MgZnO₂:Zr (space group Pmc2₁) with Zr substituting 12.5% of Mg, [Zr_Mg] = 2.6×10²¹ cm⁻³, ordered alloy, periodic array of neutral dopants, at the undoped r2SCAN lattice, site symmetry m, no spin-orbit coupling by LAK on r²SCAN geometries (remark: not checked against measurements; the host is distorted throughout the cell; another form is close in energy, and other methods may prefer it) → mean energy E_d − E_v of the Zr-derived d level within the conduction band 5.95 eV, E_bottom(Zr d level in CB) − E_V 4.93 eV, top of the Zr d states in the conduction band, measured from the valence band maximum 7.47 eV, electron filling of the zirconium d level resonant with the conduction band 0.0 %, Zr character of the Zr d level in the conduction band 52 %
Zn₂SnO₄ (P₄₁₂₂) with a 3.12% Zr fraction on the Zn sublattice (7.7×10²⁰ cm⁻³), periodic array of neutral dopants, site beside 6 O, at the undoped r2SCAN lattice, site symmetry 2, no spin-orbit coupling by LAK on r²SCAN geometries (remark: not checked against measurements; another form is close in energy, and other methods may prefer it) → mean energy E_d − E_v of the Zr-derived d level within the conduction band 4.53 eV, E_bottom(Zr d level in CB) − E_V 4.12 eV, top of the Zr d states in the conduction band, measured from the valence band maximum 4.79 eV, electron filling of the zirconium d level resonant with the conduction band 0.0 %, Zr character of the Zr d level in the conduction band 57 %